First-principles data

evGW0@r2SCAN gives RhRbSe2 (R-3m, No. 166) a computed E_gap of 1.52 eV.